First-principles data

Compound; System; Functional; Remark; log10 of the forward rate coefficient in s⁻¹ at 200 °C; log10 of the forward rate coefficient in s⁻¹ at 300 °C; log10 of the forward rate coefficient in s⁻¹ at 400 °C; log₁₀(k_−1/s⁻¹), reverse step, per site with θ = 1 for each reacting adsorbate, T = 300 °C
elementary step *SiOC(CH3)(CHC(CH3)(O)) → *acac + *Si over Mo(111); acac: acetylacetonate; harmonic transition-state theory on rev-vdW-DF2; "this method missed its lab check on barriers; the barrier may be too low, as DFT didn't follow the whole path"; 8.4; 9.3; 9.9; 2.6
reaction Ta((CH3)3CN)(N(CH3)2)(NH3)* → Ta((CH3)3CN)(NH3)* + N(CH3)2* on N-terminated ε-TaN(10-11); -; harmonic transition-state theory on optB88-vdW//rev-vdW-DF2; the same calculation in rev-vdW-DF2 missed its lab check on barriers; 4.7; 6.3; 7.4; 7.2
decomposition of adsorbed CHCHCCCHCHCC to adsorbed CCCHCHCC and adsorbed C2H2 on Al/Ir-terminated IrAl(110); -; harmonic transition-state theory on r2SCAN+rVV10//rev-vdW-DF2; the same calculation in rev-vdW-DF2 missed its lab check on barriers; -1.7; 0.9; 2.7; -1.2
bond scission of adsorbed SiF(CH3)2 that gives Si(CH3)2* and F* on ruthenium (0001); -; harmonic transition-state theory on optB88-vdW//rev-vdW-DF2; the same calculation in rev-vdW-DF2 missed its lab check on barriers; 3.5; 5.2; 6.4; 10.2
bond-breaking step that turns adsorbed Hf(NH)Br2 into adsorbed HfNBr2 plus hydrogen adatom on Hf/N-terminated HfN(100); -; harmonic transition-state theory on rev-vdW-DF2; "this method missed its lab check on barriers; the program warned about an electronic state; the barrier may be too low, as DFT didn't follow the whole path"; 2.9; 4.6; 5.8; 4.5
the reaction CH* → C* + H* on Si-terminated NiSi2(111); -; harmonic transition-state theory on optB88-vdW//rev-vdW-DF2; the same calculation in rev-vdW-DF2 missed its lab check on barriers; -3.5; -0.5; 1.5; 6.9
surface reaction SiBr2N(CH3)2(ad) → N(CH3)2(ad) + SiBr2(ad) on Si-terminated TiSi2(021) (C49 phase, axis order a < c < b); -; harmonic transition-state theory on r2SCAN+rVV10//rev-vdW-DF2; the same calculation in rev-vdW-DF2 missed its lab check on barriers; 9.6; 10.2; 10.7; 5.7
CH* → C* + H* on Rh(111); -; harmonic transition-state theory on rev-vdW-DF2; this method missed its lab check on barriers; 3.4; 5.2; 6.4; 6.9